First-principles data

crystal & space group & method & ΔE$_f$ [eV per atom] & observed \\
\hline
Al$_8$Co$_2$Nd & Pbam & r²SCAN & -0.44 & - \\
NbTe$_4$Zr & C2/m & r2SCAN+rVV10 & -0.76 & - \\
Al$_2$Fr$_2$Sb$_3$ & C2/m & r2SCAN+rVV10 & -0.38 & - \\
La3ScMg4 & P4/mmm & r²SCAN & -0.08 & - \\
LaP$_2$Rh$_5$Sn & P4/mmm & r²SCAN & -0.85 & - \\
Pr2H2Br3Cl & P3m1 & r2SCAN+rVV10 & -1.84 & - \\
Ca$_3$Cu$_8$Sn$_4$ & P6$_3$mc & r²SCAN & -0.31 & - \\
NbReSi & Ima2 & r²SCAN & -0.57 & - \\
huntite-type B$_4$Ga$_3$O$_{12}$Tb & - & r²SCAN & -2.60 & - \\
HoRbSnTe$_3$ & P2$_1$/m & r2SCAN+rVV10 & -1.17 & - \\
AuLi$_3$O$_2$ & P4$_2$/mnm & r²SCAN & -1.53 & - \\
CuNiPd$_2$ & P4/mmm & r²SCAN & -0.04 & - \\
Li3HoEr2Te6 & C2/m & r2SCAN+rVV10 & -1.51 & - \\
AlH$_2$Na$_3$O$_9$P$_2$ & C2/m & r²SCAN & -2.36 & - \\
CuAsF6 & P-31c & r²SCAN & -2.01 & - \\
Cm(CO3)F & P-62m & r²SCAN & -2.77 & - \\
GdHO$_2$ & P2$_1$/m & r²SCAN & -2.78 & - \\
AgAlLi$_4$ & Immm & r²SCAN & -0.16 & - \\
Mn5Pd4Pt & Pmmm & r²SCAN & -0.59 & - \\
Mn$_6$PtRh & P4/mmm & r²SCAN & -0.39 & - \\
CoKS$_2$ & P$\bar{3}$m1 & r²SCAN & -0.80 & - \\
Ba8CuIn2 & C2/m & r²SCAN & -0.22 & - \\
gibbsite AlH$_3$O$_3$ & P2$_1$/c & r2SCAN+rVV10 & -1.92 & formation enthalpy -1293 kJ/mol, or -1.914 eV/atom (gibbsite, 298 K) \\
InNa$_2$NpSe$_4$ & P2/m & r2SCAN+rVV10 & -1.34 & - \\